Computed values

antiperovskite TlNd3N(210) slab
functional: r2SCAN meta-GGA
surface energy: 1.23 J/m2

orthorhombic WScSi(102) slab [Pnma, No. 62]
functional: r2SCAN meta-GGA
surface energy: 2.33 J/m2